{"formula": "CdSnPSb", "sg": "I212121", "case": "Pb substituting for Sn, 1 in 8", "xc": "DFT (PBEsol)", "calculated E_LUMO − E_HOMO [eV]": 0.000}
{"formula": "scheelite-type CaMoO4", "case": "Ir substitutional on Ca (Ir_Ca), 1 out of 8", "xc": "DFT-LDA", "calculated E_LUMO − E_HOMO [eV]": 0.360}
{"formula": "antiferrodistortive SrTiO3", "case": "Si substitutional on O (Si_O) (4-fold site), 1 out of 24", "xc": "r2SCAN meta-GGA", "calculated E_LUMO − E_HOMO [eV]": 0.714}
{"formula": "monoclinic Cu2CdSnS3Se", "sg": "Cm", "case": "neutral vacancy on the Cu sublattice (V_Cu), 32-atom supercell", "xc": "DFT (PBEsol)", "calculated E_LUMO − E_HOMO [eV]": 0.000}
{"formula": "rhombohedral perovskite LaAlO3", "case": "Pd substitutional on Al (Pd_Al), 1 out of 8", "xc": "HSE06 hybrid DFT", "calculated E_LUMO − E_HOMO [eV]": 1.641, "total spin moment ms of the cell [μB]": 1, "maximum local spin moment [μB]": 0.593}
{"formula": "rhombohedral In4Te2SeS", "sg": "R3m", "case": "Cl substitutional on Te (Cl_Te) (site 2 of 2), 1 out of 8", "xc": "PBEsol+D3", "calculated E_LUMO − E_HOMO [eV]": 0.000}
{"formula": "monoclinic In5P2As3", "sg": "C2", "xc": "BLYP+D3(BJ)", "calculated E_LUMO − E_HOMO [eV]": 0.000}
{"formula": "hexagonal RbTe", "sg": "P-62m", "case": "P substitutional on Te (P_Te) (site 2 of 2), 1 out of 18", "xc": "r2SCAN+rVV10", "remark": "doubtful: the moment doesn't fit the electron count, so bands are partly filled on this k-mesh", "calculated E_LUMO − E_HOMO [eV]": 0.000}
{"formula": "wolframite-type MgWO4", "sg": "P2/c", "case": "Ir substituting for W, 1 in 8", "xc": "SOGGA11", "calculated E_LUMO − E_HOMO [eV]": 0.542}
{"formula": "hexagonal Mo3VTe8", "sg": "P-6m2", "case": "neutral vacancy on the Mo sublattice (v_Mo) (site 1 of 2), 36-atom supercell", "xc": "rVV10", "remark": "doubtful: the moment doesn't fit the electron count, so bands are partly filled on this k-mesh", "calculated E_LUMO − E_HOMO [eV]": 0.000}
{"formula": "monoclinic BaWO4", "sg": "C2/c", "case": "Zn substitutional on W (Zn_W), 1 out of 4", "xc": "N12-SX", "calculated E_LUMO − E_HOMO [eV]": 2.777, "total spin moment ms of the cell [μB]": 4, "maximum local spin moment [μB]": 0.760}
{"formula": "In8As7Sb", "sg": "P-4m2", "case": "Ti substituting for In (next to 3 As and 1 Sb), 1 in 16", "xc": "DFT (PBEsol)", "calculated E_LUMO − E_HOMO [eV]": 0.000}
{"formula": "Na4NpO5", "sg": "I4/m", "xc": "DD-RSH-CAM", "calculated E_LUMO − E_HOMO [eV]": 6.156, "maximum local spin moment [μB]": 1.178}
{"formula": "Hg4Zn2Se3Te3", "sg": "Pm", "xc": "HSE06 hybrid DFT", "calculated E_LUMO − E_HOMO [eV]": 0.054}
{"formula": "half-Heusler TiPtGe", "sg": "F-43m", "case": "Na substitutional on Pt (Na_Pt), 1 out of 8", "xc": "HSE06 hybrid DFT", "remark": "doubtful: the k-mesh, or the interpolation on it, may be too coarse", "calculated E_LUMO − E_HOMO [eV]": 0.202}
{"formula": "K2TeSe3", "sg": "P21/c", "case": "As substituting for Se (site 3 of 3), 1 in 12", "xc": "r2SCAN meta-GGA", "calculated E_LUMO − E_HOMO [eV]": 0.000, "calculated largest energy gap near the Fermi level [eV]": 0.307}